DFT results

When ZnS [P6222] (temperature: 600, doping: 20) is calculated with a constant relaxation time in r²SCAN with spin-orbit coupling, the Seebeck coefficient at 600 K and an electron concentration of 10²⁰ cm⁻³ in the constant relaxation time approximation is -73 uV/K and the Seebeck coefficient at 600 K and a hole concentration of 10²⁰ cm⁻³ in the constant relaxation time approximation is 210 uV/K. We ran HSE06 hybrid DFT on CrTi2O5 [P-1] (temperature: 600) (remark: without scattering by spins) and found that its BTE-calculated κ_latt in the direction of easiest heat flow at 600 K (DFT-HSE06) is 7.42 W/m-K, its HSE06-BTE average κ_lat at 600 K with no isotope scattering is 6.72 W/m-K, its BTE-calculated a-axis lattice thermal conductivity κL at T = 600 K at the HSE06 level is 7.04 W/m-K, its HSE06-BTE κl ∥ b at 600 K is 6.64 W/m-K and its c-axis κl at T = 600 K obtained by solving the BTE at the HSE06 level is 6.75 W/m-K. When the (112) facet of Hf₂Pd [I4/mcm] is calculated with r2SCAN meta-GGA, the surface formation energy is 1.91 J m⁻². We ran r²SCAN+rVV10 on As₂Ge [Pbam] and found that its volume is 24.0 Å³ per atom. When CdMg₅O₆ [C2/m] is calculated with HSE06 hybrid DFT, the calculated minimum direct band gap is 5.01 eV. When V5O6(BO3) [Cmc21] is calculated with r²SCAN+U, the total magnetic moment per atom is 0.00 Bohr magnetons per atom. When ScCo2B2 [I4/mmm] is calculated with r2SCAN meta-GGA, the shear elastic modulus is 139 GPa and the Young's modulus is 334 GPa. When CoIn₈Tm₂ [P4/mmm] is calculated with PBEsol, Reuss's bound at 300 K, the Reuss lower bound on the bulk modulus at T = 300 K from GGA-PBEsol is 68.0 GPa. We ran r2SCAN meta-GGA on AlC₃Ta₄ MAX phase and found that its spin polarization of the current (negative for minority spin) is 0.00 %, its lowest intraband plasma frequency over all polarization directions is 3.19 eV, its maximum plasma frequency over all directions is 3.73 eV, its ρ × λ is 17.6 10⁻¹⁶ Ω m², its ρλ figure of merit along the optimum axis is 16.0 10⁻¹⁶ Ω m² and its (ρλ)_max (worst axis) is 21.8 10⁻¹⁶ Ω m². When ordered CdTe₀.₅S₀.₅ [R3m] is calculated with r²SCAN+rVV10, the κL along a at 300 K (BTE, r2SCAN) is 3.72 W/m-K, the lattice thermal conductivity along the b axis at 300 K (BTE, r2SCAN) is 3.72 W/m-K, the lattice thermal conductivity along the c axis at 300 K (BTE, r2SCAN) is 3.24 W/m-K, the phonon MFP at 50% of cumulative κL at 300 K from the Boltzmann transport equation with r2SCAN is 55.2 nm, the isotropic average of the lattice thermal conductivity tensor at 300 K without isotopic disorder (phonon Boltzmann equation, r2SCAN meta-GGA) is 3.61 W/m-K and the four-phonon contribution to the total scattering rate of heat-carrying phonons at 300 K (BTE, r2SCAN) is 33.9 %. When fluorite-type CoSi2 [Fm-3m] is calculated with r2SCAN meta-GGA, the electrical resistivity of a square nanowire 8 nm wide at 300 K (r2SCAN, with any SOC correction) is 19.1 μΩ-cm, the Drude relaxation time at 300 K (r2SCAN, with any spin-orbit correction) is 12.6 fs, the ρph(77 K) from Ziman's formula (r2SCAN, with any SOC correction) is 0.74 μΩ-cm, the plasma frequency (r2SCAN, with any SOC correction) is 6.55 eV, the temperature coefficient of the phonon-limited resistivity at 300 K (r2SCAN, with any spin-orbit correction) is 0.419 % per K and the r2SCAN electrical resistivity anisotropy ratio (max/min, including any SOC correction) is 1.00. We ran ensemble Monte Carlo (on r²SCAN's valleys corrected by HSE06) on CaO₃Sn [Pnma] and found that its peak electron drift velocity is 2.02 10⁷ cm/s, its field required for 90% of maximum electron velocity is 460 kV/cm, its electron drift mobility in the field direction from Monte Carlo simulation is 110 cm²/Vs, its electron ⟨E⟩ at 300 kV/cm is 0.085 eV, its average electron velocity over the first 50 nm at 300 kV/cm is 1.35 10⁷ cm/s and its electron vd (300 kV/cm) is 1.39 10⁷ cm/s.